Crystal, Space group, Case, Theory, Remark, Result
Nb3TaN4, "Pmm2, #25", [010] axis strained uniaxially by +3%, GGA-PBEsol, -, calculated band gap 0.34 eV
AlGa2ScN4, "P-42m, #111", -, PET-OMat-S (machine-learned potential), without LO-TO splitting, highest zone-center phonon frequency 676 cm⁻¹
InGaN2, P-4m2, +1% uniaxial strain along [110], GGA-PBE, -, volume 14.0 Å³ per atom
In3P2Sb, "I-4m2, #119", -, LDA, doubtful, elastic constant C44 34.10 GPa; Poisson's ratio (Hill average) 0.316; Vickers hardness (empirical estimate) 3.738 GPa; longitudinal speed of sound in a polycrystal 4.194 km/s; transverse speed of sound in a polycrystal 2.174 km/s; elastic Debye temperature 238.8 K
BiYLi2S4, "C2/m, #12", -, GW (G0W0@PBEsol), -, calculated smallest direct gap 3.309 eV
Ba2TiPbO6, Amm2, -1.5% biaxial strain in the (001) plane, GGA-PBE, doubtful, hole mass (harmonic mean over directions) 1.377 m_e
Ni4PtCo3Si4, "Pm, #6", shear strain of +3.6% between the [010] and [100] directions, GGA-PBE, -, mean distance to the nearest neighbour 2.306 Å; shortest distance from Ni to its first shell of neighbours 2.316 Å; longest distance from Ni to its first shell of neighbours 2.815 Å
L12 TiCo3, Pm-3m, -1% biaxial strain in the (110) plane, GGA-PBE, doubtful, spin polarisation near the Fermi level -50.35 %
TiSnPb2O6, "R3m, #160", -, LAK, -, calculated band gap 3.11 eV
GaCuSiO4, "I212121, #24", at 3 GPa, HSE, -, calculated smallest direct gap 2.178 eV
Pd3In2CuSn2, Pmm2, -, GGA-PBEsol, -, formation energy -0.23 eV per atom
V2GaAlSe8, "C2, #5", under biaxial strain of +1.5% in the (001) plane, GGA-PBEsol, -, volume 25.7 Å³ per atom
WMo3S6Se2, P-6m2, +1.5% uniaxial strain along [11-20], GFN1-xTB (tight binding), -, mean electron effective mass 0.80 electron masses
Hg3S2Se, "P-3m1, #164", -, LDA, -, volume 20.6 Å³ per atom
CuCaOS, "Pmmm, #47", -, GGA-PBEsol, -, formation energy -1.28 eV per atom
Fe4AsP, "P21/m, #11", FM spin arrangement, GGA-PBE, -, lattice constant a 6.541 Å; lattice constant b 3.588 Å; lattice constant c 6.925 Å; density 7.516 g/cm³; mean distance to the nearest neighbour 2.275 Å; β of the conventional cell 116.5 °